With PET-OMat-S (machine-learned potential), we obtain for BaSi₄Y in P6/mmm, No. 191 (remark: without LO-TO splitting) a top zone-centre optical mode of 401 1/cm.

Calculations on Sn2CdO2I2 in C2/m with rVV10 (remark: without LO-TO splitting) yield a top zone-centre optical mode of 404 1/cm.

Calculations on CoIrMo in P2₁/m, No. 11 with MACE-MPA-0 (machine-learned potential) (remark: without LO-TO splitting) yield a top zone-centre optical mode of 209 1/cm.

Calculations on Ag₂Br₆Ru in R-3, No. 148 with rev-vdW-DF2 (remark: without LO-TO splitting) yield a top zone-centre optical mode of 222 1/cm.

Calculations on Al₃Mo₂ in I4/mmm, No. 139 with GGA-PBEsol (remark: without LO-TO splitting) yield a top zone-centre optical mode of 348 1/cm.

With PET-OMat-S (machine-learned potential), we obtain for CuNi₃P₄Sr₂ in P-4m2, No. 115 (remark: without LO-TO splitting) a top zone-centre optical mode of 322 1/cm.

Calculations on Ag₄La₅Sn in P4/mmm, No. 123 with PET-OMAD-S (machine-learned potential) (remark: doubtful: it relaxed to a cell whose proportions differ from the given one's by over 8%; without LO-TO splitting) yield a top zone-centre optical mode of 133 1/cm.

Calculations on HfRu6Sn in P4/mmm with PET-OMat-S (machine-learned potential) (remark: without LO-TO splitting) yield a top zone-centre optical mode of 206 1/cm.